[DFT-r2SCAN] NpPt2Ge2 (space group #139) (remark: not the ground state): D(E) averaged from about 0.2 eV below to about 0.2 eV above EF = 0.818 states/eV per atom, near-EF spin polarization = 8.80 %, highest spin moment of any atom = 3.856 Bohr magnetons
[r2SCAN+D3(BJ)] Pd5SnTe2 (space group #139), +2% biaxial strain in the (001) plane: D(E) averaged from about 0.2 eV below to about 0.2 eV above EF = 0.453 states/eV per atom, E_strained − E_unstrained = 5.235 meV per atom, mean in-plane stress (negative in compression) = 1.777 GPa
[PET-OMat-S (machine-learned potential)] Nb3Mn5Co3Ga (space group #156): volume = 12.8 Å3/atom
[DFT (LDA)] ZrNb5C4 (space group #156): calculated band-gap energy = 0.00 eV
[PET-MAD-S 1.6 (machine-learned potential)] Cs2Te5 (space group #12): bulk modulus = 14 GPa
[PET-OMat-S+D3(BJ) (machine-learned potential)] LiVPO5 (space group C2/m): volume = 13.2 Å3/atom
[SevenNet-l3i5 (machine-learned potential)] CoCu5 (space group P2/m): softest optical mode frequency at q = 0 (negative if unstable) = 92.91 cm-1
[DFT-PBEsol] ordered As2S1.5Te1.5, sheet, +1.5% biaxial strain in its plane (remark: doubtful): electron affinity = 5.19 eV
[DFT-PBEsol] TaNiPt (space group C2/m), +1% biaxial strain in the (001) plane: D(E) averaged from about 0.4 eV below to about 0.4 eV above EF = 0.537 states/eV per atom, E_strained − E_unstrained = 4.100 meV per atom, mean in-plane stress (negative in compression) = 4.372 GPa
[PBEsol+DMFT] Sc2FeVO6 (space group R3): largest paramagnetic-state d-shell local moment at long times = 4.725 Bohr magnetons, max. d-shell μ_inst = 4.753 Bohr magnetons
[r2SCAN+rVV10] Ge8SiC7 (space group #156), +0.8% biaxial strain in the (0001) plane: relative change in the (0001) interplanar spacing = -0.121 %
[DFT-PBEsol] Ag2HgSiSe3Te (space group #8), +0.75% biaxial strain in the (010) plane: D(E) averaged from about 0.2 eV below to about 0.2 eV above EF = 0.065 states/eV per atom, E_strained − E_unstrained = 0.664 meV per atom, mean in-plane stress (negative in compression) = 0.556 GPa